| formula | symmetry | system | theory | remark | result |
|---|---|---|---|---|---|
| AlGaPSb | P3m1 | - | MACE-MPA-0 (machine-learned potential) | - | G_VRH 30.88 GPa; polycrystalline Young's modulus (Hill) 80.61 GPa; c11 106.5 GPa; c12 47.79 GPa; c13 46.15 GPa; c33 128.9 GPa |
| CrMo3O12 | Pm | - | r²SCAN+rVV10 | - | mean atomic volume 12.1 Å3/atom |
| ZrTeS5 | Amm2 | - | MACE-MPA-0 (machine-learned potential) | - | minimum optical phonon frequency ω_min at the Γ point (imaginary modes negative) -248.8 cm⁻¹ |
| ordered Zr0.5Ti0.5O2 | Cmmm | -0.5% biaxial strain in the (001) plane | DFT (PBEsol) | doubtful: the result may have an error that comes from the set-up or the analysis | average electron effective mass 0.95 m_e |